Calculated properties

Task: estimate the PET-OMat-S (machine-learned potential) result for ordered Mg0.75Zn0.25Se (Pm-3m, cubic).
Answer: Debye temperature derived from elastic moduli 350.7 K

Task: estimate the SevenNet-0 (machine-learned potential) result for Cs6OBr3Cl (R-3c, rhombohedral).
Answer: Debye temperature derived from elastic moduli 109.7 K

Q: What does PET-OMAD-S (machine-learned potential) give for ordered In0.8Al0.2P0.4As0.6 (C2, monoclinic)?
A: The Debye temperature derived from elastic moduli is 269.7 K.

Q: What does PET-OMat-S (machine-learned potential) give for ordered Zn0.25Cd0.75S (P-43m, cubic)?
A: The Debye temperature derived from elastic moduli is 250.8 K.